Simulation summary

compound  space group  system  theory  result
TiIrO4  Cmmm  -2% uniaxial strain along [001]  MACE-MPA-0 (machine-learned potential)  min. optical phonon freq. at Γ (imag. as negative) -154.2 1/cm
Bi1 O6 Sr2 Ti1  Fm-3m  -  RPBE  density of states N(E) averaged over approximately EF ± 0.2 eV 0.198 states/eV per atom